First-principles data

La6SbTe3S2 (C2/m), (010) surface, 19.6 Å film / PET-OMat-S (machine-learned potential) / γ_surf: 0.75 J m⁻²
trigonal Bi₂Li₃Sm (P3̄m1), (112̄0)-oriented surface, slab thickness = 9.4 Å / GGA-PBEsol / γ_surf: 0.70 J m⁻²
tetragonal Bi₄Rh (P4/nbm), (110)-oriented surface, slab thickness = 13.3 Å / HSE06 (remark: doubtful: it includes the strain energy of another functional's geometry) / γ_surf: 0.46 J m⁻²
tetragonal Co₄Ir₅ (I4/mmm), (100)-oriented surface, slab thickness = 7.8 Å / GGA-PBEsol (remark: not the ground state) / γ_surf: 3.12 J m⁻²
BaAgSi (P63/mmc), (11-20) surface, 6.6 Å film / r²SCAN / γ_surf: 0.78 J m⁻²
monoclinic PPd₈Si₂ (C2/m), (110)-oriented surface, slab thickness = 3.9 Å / PET-OMat-S (machine-learned potential) / γ_surf: 1.32 J m⁻²
rhombohedral C₄HfMoZr₂ (R3m), (112̄0)-oriented surface, slab thickness = 6.5 Å / r2SCAN+SOC (remark: doubtful: it includes the strain energy of another functional's geometry) / γ_surf: 3.08 J m⁻²
tetragonal MgPtZr₂ (P4mm), (110)-oriented surface, slab thickness = 9.4 Å / r²SCAN / γ_surf: 1.54 J m⁻²
La2CrO6 (C2/c), (001) surface, 4.0 Å film / SevenNet-l3i5 (machine-learned potential) / γ_surf: 0.59 J m⁻²
orthorhombic MgN₅Ti₄ (Immm), (010)-oriented surface, slab thickness = 6.3 Å / GGA-PBEsol / γ_surf: 1.38 J m⁻²
rhombohedral Ba₂SeTe (R3̄m), (112̄0)-oriented surface, slab thickness = 19.0 Å / r²SCAN / γ_surf: 0.60 J m⁻²
trigonal La₂Pd₆Sn (P3̄m1), (101̄1)-oriented surface, slab thickness = 3.9 Å / r2SCAN+D3(BJ)-ATM / γ_surf: 1.32 J m⁻²